Ti3B8O6N8 (P-3) | HSE06 | calculated energy band gap 1.9 eV
zirconium manganese germanide ZrMn6Ge6 (P6/mmm) | r²SCAN | calculated energy band gap 0.0 eV
Li3CuAl4Si8O24 (P2) | HSE06 | calculated energy band gap 4.5 eV
Ca7Mg2Sb2Te6 (P-3m1) | HSE06 | calculated energy band gap 1.9 eV
thallium scandium indium sulfide Tl4ScIn3S8 (Cc) | HSE06 | calculated energy band gap 2.6 eV
β′-YMg7, spin-restricted | r²SCAN | calculated energy band gap 0.0 eV
ordered Sn0.1Si0.9 (I-4), start: r²SCAN | GW (G0W0 from r2SCAN) | calculated energy band gap 1.2 eV
magnesium tin oxide MgSn2O5 (Cmcm) | HSE06 | calculated energy band gap 3.7 eV
bismuth magnesium oxide Bi4MgO9 (P2/c) | DD-RSH-CAM with spin-orbit coupling | calculated energy band gap 3.1 eV
Ag15GaAl16Se24S8 (P1), spin-restricted | r2SCANh | calculated energy band gap 1.9 eV
CaBiGe(OH)Se3 (C2/m) | HSE06 | calculated energy band gap 1.1 eV
hafnium zirconium oxide HfZr2O6 (Pbca) | HSE06 | calculated energy band gap 5.3 eV